Calculated properties

1. Sn₇Rh₃ [Im-3m], neutral Sn vacancy (V_Sn) (7-fold site), 40-atom host supercell: r²SCAN+SOC density of states within about 0.4 eV of the Fermi level 0.352 states/eV per atom
2. Nb₂ScBa₃O₉ [P-3m1], La replacing Ba (La_Ba) (site 2 of 2), on 1 of 6 sublattice sites: HSEsol density of states within about 0.4 eV of the Fermi level 0.219 states/eV per atom
3. Ta3WS6Te2 [P1], neutral S vacancy (site 4 of 6), 24-atom cell: MS-PBEl density of states within about 0.4 eV of the Fermi level 0.488 states/eV per atom
4. CuRbFCl₂ [I4/mcm], O replacing F (O_F), on 1 of 6 sublattice sites: DFT-r2SCAN density of states within about 0.4 eV of the Fermi level 0.269 states/eV per atom
5. Mo₃Sb [Pm-3n]: DFT-PBEsol density of states within about 0.4 eV of the Fermi level 0.699 states/eV per atom, shear modulus (Hill average) 103.2 GPa, Young's modulus (Hill average) 270.6 GPa, elastic constant C11 414.2 GPa, elastic constant C12 150.5 GPa, elastic constant C44 87.56 GPa
6. Cu₁₁Sb₃ [Pm], Co replacing Cu (Co_Cu) (site 6 of 6), on 1 of 22 sublattice sites: DFT-r2SCAN density of states within about 0.4 eV of the Fermi level 0.252 states/eV per atom, spin polarisation near the Fermi level -8.08 %, largest spin moment on one atom 1.762 μB
7. Fe3Pt2Ni5 [P4/mmm], Al substituting for Ni (site 2 of 3), 20% Al: WC (remark: doubtful) density of states within about 0.4 eV of the Fermi level 1.285 states/eV per atom, spin polarisation near the Fermi level -5.35 %, net spin moment of the cell 1.649 μB, largest spin moment on one atom 2.762 μB
8. SnPdSc [P-62c], neutral Sn vacancy (V_Sn), 36-atom host supercell: DFT-PBEsol density of states within about 0.4 eV of the Fermi level 0.497 states/eV per atom
9. GaIn₂Sb₃ [C2/m]: DFT-r2SCAN density of states within about 0.4 eV of the Fermi level 0.339 states/eV per atom
10. Pt₇Ge [Fm-3m]: rVV10 density of states within about 0.4 eV of the Fermi level 0.965 states/eV per atom
11. Cu₈AgSe₆ [R-3], neutral Cu vacancy (V_Cu) (7-fold site), 30-atom host supercell: r²SCAN+SOC density of states within about 0.4 eV of the Fermi level 0.600 states/eV per atom
12. InTi₂N [R3m], neutral H interstitial defect (Hᵢ), 28-atom host supercell: SOGGA density of states within about 0.4 eV of the Fermi level 0.502 states/eV per atom
13. Al₃Ga₇ [P-1], neutral O interstitial defect (Oᵢ), 30-atom host supercell: vdW-DF2 (remark: doubtful) density of states within about 0.4 eV of the Fermi level 0.339 states/eV per atom
14. GaNb₃C₂ [P6₃/mmc], Zn replacing Ga (Zn_Ga), on 1 of 8 sublattice sites: DFT-r2SCAN density of states within about 0.4 eV of the Fermi level 0.299 states/eV per atom
15. Bi₂SnY₄ [I-42d]: r²SCAN+SOC density of states within about 0.4 eV of the Fermi level 0.871 states/eV per atom
16. Pd₅V₃ [Cmmm], neutral vanadium vacancy (Vac_V) (next to 8 Pd and 4 V), 32-atom host supercell: DFT-r2SCAN (remark: doubtful: the cells may be in different spin or electronic states, so their differences needn't come from the stated change) density of states within about 0.4 eV of the Fermi level 0.946 states/eV per atom, net spin moment of the cell 18.8 μB
17. GaPd₃Pt₁₂ [P4/mmm], neutral Pd antisite on the Pt site (Pd_Pt) (site 3 of 5), 32-atom host supercell: DFT-PBEsol density of states within about 0.4 eV of the Fermi level 1.257 states/eV per atom
18. BiSr₄P₂ [I-42d]: DFT-r2SCAN density of states within about 0.4 eV of the Fermi level 0.743 states/eV per atom
19. Sc₂SeS [R3m]: DFT-PBEsol (remark: doubtful: the average over energy may be far from the value at the Fermi level itself, and can even change the other way) density of states within about 0.4 eV of the Fermi level 0.325 states/eV per atom
20. PdFe₄Hf [F-43m], neutral Hf vacancy (V_Hf), 24-atom host supercell: DFT-r2SCAN density of states within about 0.4 eV of the Fermi level 0.675 states/eV per atom, spin polarisation near the Fermi level -59.73 %, net spin moment of the cell 41.51 μB, largest spin moment on one atom 2.780 μB
21. Sr2CaPt4Ga3 [C222]: DFT-PBEsol density of states within about 0.4 eV of the Fermi level 0.478 states/eV per atom
22. Ti3IrRhIn3 [P-6], neutral Rh-on-In antisite, 24-atom cell: LAK density of states within about 0.4 eV of the Fermi level 0.544 states/eV per atom
23. Ca3IrSn3 [P-1], neutral N interstitial, 28-atom cell: DFT-PBEsol density of states within about 0.4 eV of the Fermi level 0.453 states/eV per atom
24. Mg₂GaInZn₄ [P-1]: N12 density of states within about 0.4 eV of the Fermi level 0.330 states/eV per atom